DFT results

Formula  Space group  Theory  Result
Ti4ZnSiC2  P-6m2  DFT (LDA)  average DOS within approximately ±0.2 eV of the Fermi level 0.512 states/eV per atom
Rh6PbGe  P-6m2  DFT-PBE  formation energy per atom -0.04 eV/atom